Crystal	Symmetry	System	Functional	Remark	Displacement of the Si atom from the lattice site (charge +6) [Å]
ZnInGaO4	R3m	Si on O's site, on the 3a site with 1 Zn + 3 In neighbours at a mean 2.13 Å	HSE06	this charge state isn't settled	2.04